Li2LuInO4 (I-4m2) by GGA-PBEsol => bulk modulus 102 GPa
rock-salt VC (Fm-3m) by GFN1-xTB (tight binding) => bulk modulus 215 GPa